DFT results

| Compound | Space group | Theory | E_form [eV/atom] |
|---|---|---|---|
| RbLaO(CO3) | P-6m2 | DFT (PBEsol) | -2.37 |